DFT results

| crystal | case | theory | calculated band gap [eV] |
|---|---|---|---|
| WS$_{2}$ | nanosheet | PBEsol | 1.94 |
| ScGe$_{2}$SbS$_{5}$ | nanosheet, biaxially strained in plane by -1% | HSE06 | 1.18 |